DFT results

intralayer Cu interstitial in free-standing monolayer InSe / hybrid DFT (HSE06) (remark: depends on the cell's size; the same atoms are lower as another defect; not checked against measurements) / binding energy of the free neutral atom to the sheet (positive if bound) 1.39 eV
isolated scandium adatom on an unsupported 2H-WSe2 monolayer / hybrid DFT (HSE06) (remark: the same atoms are lower as another defect; not checked against measurements) / binding energy of the free neutral atom to the sheet (positive if bound) 0.76 eV